First-principles data

crystal	symmetry	functional	remark	Zn$_4$SeTe$_2$S–Hg$_4$SeTe$_2$S mixing energy (Cm endmembers as reference) [meV atom⁻¹]
Zn$_7$HgSe$_2$Te$_4$S$_2$	P1, no. 1	HSE06	doubtful: it includes the strain energy of another functional's geometry	1.004